{"compound": "NaLi3Mn2Br4Cl4", "space_group": "Pm", "method": "evGW@r²SCAN", "calculated bandgap [eV]": 6.64}
{"compound": "Ca3PdIn3Sn2(10-10) surface", "space_group": "P-62m, #189", "system": "13.1 Å film", "method": "BEEF-vdW", "calculated bandgap [eV]": 0.00}
{"compound": "SrPtZn", "system": "(10-10)-oriented slab, about 12 Å thick (on the ordered crystal's own axes), with Ba for the outermost Sr", "method": "HSE06", "calculated bandgap [eV]": 0.00}
{"compound": "ordered ZnSiAs0.5P1.5", "space_group": "C2, #5", "method": "evGW@r²SCAN", "calculated bandgap [eV]": 1.96}